Crystal; Space group; System; Method; Remark; Result
beta-gallia; C2/m; defect pair of a lithium atom occupying a gallium lattice site and a chlorine atom occupying an oxygen lattice site (Li_Ga–Cl_O), charge +1, spin 1, on the Ga site with 4 O at a mean 1.84 Å and the O site with 3 Ga at a mean 1.91 Å, about Cs symmetry, nucleus: Ga with 4 O at 1.82 to 1.89 Å, 1.89 Å from the atom with the most spin, mean of 2 alike; r2SCAN on HSE06 geometries; the sign means little, as η is near 1; C_Q(⁶⁹Ga) -22.7 MHz
hexagonal gallium mononitride; -; defect pair of an indium atom occupying a gallium lattice site and a cadmium atom occupying a gallium lattice site (In_Ga–Cd_Ga), charge 0, spin 1/2, about Cs symmetry, nucleus: Ga with 4 N at 1.89 to 1.95 Å, 3.91 Å from the atom with the most spin, mean of 2 alike; PBEsol on HSE06 geometries; -; "C_Q(⁶⁹Ga) -9.42 MHz; Voronoi spin population of the atom 0.000 electrons"